Calculated properties

| Compound | Space group | Case | Method | Remark | Result |
|---|---|---|---|---|---|
| fluorosilicate glass (SiOF) with 7% F (modelled as Si36F8O68) | - | reaction Si-F + H2S → Si-SH + HF of one molecule with one Si-F bond, at one 1.58 Å bond picked for a low transition state and for a low product, with the attacked Si bonded to 1 F and 3 O, and the leaving F to 1 Si, with the molecule beside it, before it reacts | r²SCAN+rVV10 | the glass is a bond-switching model | net Bader charge of the silicon atom under attack 3.28 e; Bader charge on the leaving F atom -0.84 e; net Bader charge on the reacting molecule's S 0.12 e; partial charge (Bader) on the transferred H -0.04 e |
| α-cristobalite SiO2(101) at a single-silanol coverage of 4.9 groups/nm² | - | etch step (*NH)SiF3 + HCl(g) → *NH2 + SiClF3(g) (HCl breaking the last Si-N back bond), 1.63 nm² cell | r²SCAN+rVV10 | this method missed its lab check on barriers; a higher saddle may lie on the way; the reference surface relaxed to a lower form; the saddle covers only a later part of the step | E_act (adsorbed reactants → TS) 0.24 eV; ETS (relative to separated reactants) -0.21 eV; largest forward energy span between any two states of the reaction profile, including desorption 0.45 eV |
| Sr/W co-substituted Pca2₁ HfO2 (Sr on 6.25% of cation sites, W on 6.25% of cation sites) | - | stress-free, one quasi-random Hf28Sr2W2O64 cell, single domain, axis 1 the long one and 3 along the polarization as counted from fluorite | HSE | not checked against measurements | piezoelectric modulus d33 -2.1 pm/V; piezoelectric modulus d31 -9.9 pm/V; piezoelectric modulus d32 -1.2 pm/V; piezoelectric modulus d15 -5.8 pm/V; piezoelectric modulus d24 5.6 pm/V; effective piezoelectric coefficient d33,f of a clamped film along c -4.50 pm/V |
| reaction Ni(EtCp)2(g) + 37/2 O2(g) → Ni(s) + 14 CO2(g) + 9 H2O(g) | - | - | r²SCAN+rVV10//rev-vdW-DF2 | this method missed its lab check, putting depositions too far uphill | electronic energy of reaction -75.99 eV; reaction free energy at 200 °C with each gas at 1 bar -77.40 eV; reaction free energy at 300 °C with each gas at 1 bar -77.78 eV; reaction free energy at 400 °C with each gas at 1 bar -78.18 eV |
| F-43m SiGe containing 3.7×10²⁰ cm⁻³ of Be_Ge defects (1.56% of Ge sites) | - | ordered alloy, periodic array of neutral dopants, at the undoped r2SCAN lattice, no spin-orbit coupling | TASK on r²SCAN geometries | the same calculation in HSE06 missed its lab check | computed dopant-induced band-gap change ΔEg between host-derived band edges -0.080 eV |
| MoSi2 | I4/mmm | stoichiometric crystal | RPBE + transition-state theory with r²SCAN vibrations | the same calculation in r2SCAN missed its lab check on diffusion in compounds; a lower path may exist; may not be converged with the cell's size | activation energy for net-transport (non-tracer) diffusion of Mo along the c axis at 300 °C 8.09 eV; lg D of Mo parallel to c at 100 °C, mass-transport diffusivity rather than tracer diffusivity, D in cm² s⁻¹ -106.6; lg D of Mo parallel to c at 300 °C, mass-transport diffusivity rather than tracer diffusivity, D in cm² s⁻¹ -68.5; lg D of Mo parallel to c at 400 °C, mass-transport diffusivity rather than tracer diffusivity, D in cm² s⁻¹ -58.0 |
| diffusion of the pair of substitutional S and a vacancy on Si sites in bulk fluorite CoSi2 | - | - | RPBE | not checked against measurements | migration energy 1.73 eV |
| reaction Sc(Me-amd)Cp2* → Sc(cyclo[CCHCHCHCH])(Me-amd)(Cp)* + H* on Al/Sc-terminated Al3Sc(111) precovered with 15.3 Al per nm² | - | 2.03 nm² cell, Me-amd: N,N'-dimethylacetamidinate | harmonic transition-state theory on optB88-vdW//rev-vdW-DF2 | the same calculation in rev-vdW-DF2 missed its lab check on clean surfaces' barriers; the surface itself rearranges; the layer rearranges into a higher form than its reference, and a lower one may exist; the barrier may be too low, as DFT didn't follow the whole path; only an estimate, as no saddle converged; may be too fast, as any rise to the separated fragments isn't counted | base-10 logarithm of the forward reaction rate constant in s⁻¹ at 200 °C 5.0; base-10 logarithm of the forward reaction rate constant in s⁻¹ at 300 °C 6.1; base-10 logarithm of the forward reaction rate constant in s⁻¹ at 400 °C 6.9; log10 of the probability of reaction per surface impingement from the gas at 300 °C -2.1 |
| oxygen vacancy in amorphous In–Sn–Zn–O (In:Sn:Zn = 1:1:1) | - | - | HSE | a learned potential made the glass; probably too shallow; leaves out levels buried in the valence band; some of its traps are shallow in r2SCAN, and may ionise in a larger cell | site-to-site spread (SD) of the occupied defect Kohn-Sham eigenvalue, charge state 0 0.32 eV |
| reactant adduct in the vapor-phase ligand-exchange step Pt(CH2CHCH2)2 + AlH3 → PtH(CH2CHCH2) + AlH2(CH2CHCH2) | - | singlet | ωB97M-V//ωB97X-D3(BJ) | not checked against measurements | H − H(separated reactants) at 298 K -70.5 kJ/mol |
| adlayer of RhCp on Rh(100) | - | 1.82 nm² cell | rev-vdW-DF2 | - | Φ at 5.5 adsorbates per nm² 4.06 eV; q_Bader per adsorbate (average, 5.5 nm⁻²) -0.09 e |
| AlTi2C | P63/mmc, No. 194 | interstitial Sn diffusion | r²SCAN | - | local magnetic moment on Sn in the transition state 0 Bohr magnetons; relaxation volume at the saddle point 18.4 Å^3; minimum Sn-Al distance at the transition state 2.52 Å; minimum Sn-Ti distance at the transition state 2.80 Å |
| Zn2SnO4 (P4122) doped with Ge on 3.12% of the Zn sites (7.7×10²⁰ cm⁻³) | - | periodic array of neutral dopants, site beside 6 O, at the undoped r2SCAN lattice, site symmetry 2, no spin-orbit coupling | LAK on r²SCAN geometries | not checked against measurements; another form is close in energy, and other methods may prefer it | penetration of the Fermi level into the conduction band of the impurity-free host with as many electrons in a uniform positive background 1.366 eV |
| gaseous SbH2(OMe) | - | name: dihydrido(methoxo)antimony | G0W0@ωB97X-D3(BJ)//ωB97X-D3(BJ) | not checked against measurements | IE of occupied level 8, numbered from the top with degenerate levels merged 22.1 eV; IE of occupied level 9, numbered from the top with degenerate levels merged 30.4 eV |
| 4H-carborundum | - | Si-site Ga complexed with Si-site B, 4H polytype, charge -1, spin 1/2, on the hexagonal site of Si and the hexagonal site of Si, about C1 symmetry, nucleus: Si with 4 C at 1.89 to 1.90 Å, 1.89 Å from the atom with the most spin | PBEsol on HSE06 geometries | - | spin-up minus spin-down electron count in the atom's Voronoi cell 0.010 electrons |
| the reaction CH3CH(CH2)CH3* → CH3C(CH2)CH3* + H* on Al/Ru-terminated RuAl(110) | - | - | optB88-vdW//rev-vdW-DF2 | not checked against measurements | energy change of the surface reaction, each species adsorbed on its own -0.42 eV |
| beta-Si3N4 (10-10) (clean surface) | - | Hf atom (bonded to 4 N, and to N of the surface) of intact adsorbed Hf(NMe2)4, coverage 0.76 per nm² | r²SCAN on r²SCAN+rVV10 geometries | at best metastable, as a reacted form is lower; a bond of the surface opens; less sure, as electrons probably drifted into a level that the hole pulls down | Bader charge on core-ionised Hf, counting the hole's positive charge 2.28 e; extra electrons in the adsorbate's Bader volumes with the core hole relative to the ground state (overestimate of charge transfer) 0.21 |
| monoclinic ZrO2 | P21/c | N on O's site next to Nb on Zr's site, charge +1, spin 1/2, on the O site with 3 Zr at a mean 2.09 Å, about C1 symmetry | HSE | this charge is never the stable one | N↑ − N↓ summed over all N atoms 0.84 electrons; N↑ − N↓ summed over all Nb atoms -0.02 electrons; N↑ − N↓ summed over all O atoms 0.19 electrons; N↑ − N↓ summed over all Zr atoms -0.01 electrons |
| TiN(111) where the next N layer is entirely O, one in three of which bears H | - | reaction O-H* + ZnEt2 → O-ZnEt* + C2H6 (first ligand exchange), 0.93 nm² cell | r²SCAN+rVV10 | - | interatomic distance of the newly created Zn-O bond in the reaction product 2.24 Å |
| AlCl3* → AlCl2* + Cl* on Al-terminated Al3Ti(110) with 17.1 Al/nm² preadsorbed | - | 1.4 nm² cell | harmonic transition-state theory on RPBE//rev-vdW-DF2 | may be too fast, as any rise to the separated fragments isn't counted | log10 of the probability of reaction per surface impingement from the gas at 300 °C -0.6 |
| transition state of the gas-phase protolysis MoHCp2I + HI → MoCp2I2 + H2 | - | singlet path | ωB97X-D3(BJ) | - | distance between the Mo and H atoms of the bond being broken 2.64 Å; MBO of the breaking Mo–H bond 0.14; distance between the H and I atoms of the bond being broken 2.70 Å; MBO of the breaking H–I bond 0.03; forming Mo–I bond length 3.63 Å; forming-bond Mo-I Mayer BO 0.33 |
| antiferrodistortive strontium titanium trioxide | - | Ti-site Co, charge -1, spin 2, about C1 symmetry, nucleus: Ti with 6 O at 1.87 to 2.06 Å, 3.88 Å from the atom with the most spin | PBEsol on HSE06 geometries | hardly checked against measurements for such a metal; the ground state is unsure; some of the distortion may be the host's own | isotropic part of the ⁴⁷Ti hyperfine tensor -1.65 MHz; axial component of the ⁴⁷Ti hyperfine tensor, (A∥ − a_iso)/2 -0.30 MHz |
| H-covered Ge(111) surface, apart from the reacting sites | - | reaction F* + H* → HF(g) (recombinative desorption) at two neighbouring top atoms (Ge-F and Ge-H), 1.25 nm² cell | transition-state theory on RPBE//r²SCAN+rVV10 | r2SCAN+rVV10 missed its lab check on barriers | log10[k(300 °C)/s⁻¹] -0.9; log10[k(400 °C)/s⁻¹] 1.2; log10[k(500 °C)/s⁻¹] 2.7 |
| pentatitanium trisilicide | P63/mcm, No. 193 | S interstitial, under 1 bar each of H2S and H2, if no compound forms | PBEsol on rescaled r²SCAN geometries | not checked against measurements; beyond the dilute limit, so only a formal value | log₁₀ solubility of S (S/host atomic ratio) at 100 °C 39.2; log₁₀ solubility of S (S/host atomic ratio) at 400 °C 20.1; log₁₀ solubility of S (S/host atomic ratio) at 800 °C 11.4 |
| amorphous In-Ga-Zn-O (In:Ga:Zn = 3:2:1) | - | O atom (bonded to 1 In and 2 Ga; 3.54 Å from the defect) at an O vacancy with one H 2.4 Å away (charge -1; as H on metal; the missing O was bonded to 1 In, 1 Ga and 2 Zn; the metals nearest to the vacant site are In at 1.7 Å, In at 1.9 Å, Ga at 2.5 Å, In at 2.5 Å and In at 3.4 Å) | HSE06 on r²SCAN geometries | such values missed their lab check; a learned potential made the glass; it may ionize in a larger cell; metals trap two of the electrons, and in HSE06 such forms are almost never as stable as charge +1 | ¹⁷O quadrupole coupling C_Q (eQV_zz/h) 5.66 MHz |
| pristine surface of amorphous HfO2 | - | S atom (in C2H5S; bonded to C, and to Hf of the surface) of reacted EtSH (split into C2H5S (on Hf) and H (on O)), coverage 0.84 per nm² | r²SCAN ΔSCF on r²SCAN+rVV10 geometries | its lab check passed, but had no case like this; one small patch, and a learned potential made the glass; other products may be lower | S 2p3/2 core ionization energy (relative to the vacuum level of the surface with no adsorbate, calibrated using one experimental peak) 166.43 eV |
| amorphous In-Ga-Zn oxide (In:Ga:Zn = 1:3:6) | - | O atom (bonded to 1 Ga and 3 Zn; to 1 Ga and 2 Zn without the defect; 3.53 Å from the defect) at interstitial H (charge -1; as a hydroxyl; nearest metals Zn at 2.4 Å, In at 2.6 Å, Ga at 2.6 Å, Ga at 2.6 Å and Zn at 2.7 Å) | HSE06 on r²SCAN geometries | such values missed their lab check; a learned potential made the glass; metals trap two of the electrons, and in HSE06 such forms are almost never as stable as charge +1 | ¹⁷O quadrupole coupling C_Q (eQV_zz/h) 1.93 MHz |
| reaction NiCp(NO)* → Ni(cyclo[CCHCHCHCH])(NO)* + H* on Si-terminated NiSi2(111) precovered with 5.2 I per nm² | - | 1.15 nm² cell | harmonic transition-state theory on optB88-vdW//rev-vdW-DF2 | the same calculation in rev-vdW-DF2 missed its lab check on clean surfaces' barriers; may be too fast, as any rise to the separated fragments isn't counted | base-10 logarithm of the reaction probability per incident gas molecule at 300 °C, if not blocked by the layer -7.5 |
| Si dangling bond (backed by three C) with added SH near the interface of Al2O3 on 4H-SiC(0001) | - | 0.9 Å into the 4H-SiC from interface 1, the Si face, (0001), of 4H-SiC against Al2O3 | HSE | one site in one model; a metastable level; a lower structure may be missing; the passivant also bonds to other atoms; the passivant doesn't stay bonded at the defect; the defect moves or rebonds away from this site; a nearby site is lower; a lower state of another sort isn't counted; its depth differs with its charge; this method missed its lab check | Fermi level above the 4H-SiC VBM at which charge states +1 and 0 have equal formation energy 0.61 eV |
| non-crystalline SiC hydrogenated to 42 at.% H (cell formula Si40C44H60) | - | reaction Si-H + HBr → Si-Br + H2 of one molecule with one Si-H bond, at one 1.5 Å bond picked for a low transition state, with the attacked Si bonded to 1 H and 3 C, and the leaving H to 1 Si | PBE0-D3(BJ) on r²SCAN+rVV10 geometries | barely checked against measurements; the glass is a bond-switching model; probably about 0.2 eV too low, to judge by coupled cluster on molecules | energy of the transition state with respect to the separated reactants (free molecule and glass) 0.40 eV |
| O vacancy near the o-Hf0.5Zr0.5O2(100)/a-Al2O3 interface | - | 1.0 Å into the amorphous Al2O3 from interface 2, at a site bonded to 2 Al + 1 Zr | HSE | one site in one model | spin-only total magnetic moment of the supercell, charge state +2 0.00 Bohr magnetons; shortest Al-Al distance across the vacancy in charge state +2 3.37 Å |
| BaTiO3/CaTiO3 superlattice (perovskite structure, (111) orientation) | - | 2 and 2 cation planes in turn, stress-free, space group R3, pseudocubic axes a ≤ b ≤ c | PBEsol on r²SCAN+rVV10 geometries | this method missed its lab check | optical dielectric constant along the a axis 6.05; ε^∞_bb 6.05; clamped-ion dielectric constant in the c direction 6.05 |